Simulation summary

The reaction O-H* + Ru(tmm)(CO)3 → O-Ru(CO)3(tmm·H)* (Ru(tmm)(CO)3 = tricarbonyl(trimethylenemethane)ruthenium) at a full inhibitor layer of (dimethylamino)trimethylsilane (bound by SiMe3(NMe2) + H* → SiC3H9* + C2H7N; 0.7 per nm²) on methylated amorphous SiO₂ as a model for SiOCH, with 2.8 Si–CH₃ nm⁻² and 1.4 OH nm⁻² (1.45 nm² surface unit cell) was studied in optB88-vdW//r2SCAN+rVV10 (remark: not checked against measurements; one patch of a glass that a learned potential made; the slab may have a lower form), where its energy of the transition state with respect to the separated reactants equals 1.01 eV, its barrier height measured from the adsorbed state equals 1.75 eV, its ΔE_TS, inhibited minus uninhibited surface, each at its best site equals 0.79 eV and its ΔE_rxn (separated reactants → adsorbed products) equals 0.11 eV.
Within r2SCAN+rVV10, the reaction HfCp(OMe)3 → C8H13HfO3* + H* (by C-H scission; HfCp(OMe)3 = (cyclopentadienyl)trimethoxohafnium) at a full inhibitor layer of butanethiol (bound by BuSH → C4H9* + S* + ½ H2; 2.7 per nm²), less one molecule per cell, on clean tungsten (110) surface (1.48 nm² surface unit cell) (remark: not checked against measurements) is found to have an energy of the transition state with respect to the separated reactants of -1.10 eV, a ΔE_TS, inhibited minus uninhibited surface, each at its best site of 2.19 eV and a ΔE_rxn (separated reactants → adsorbed products) of -2.61 eV.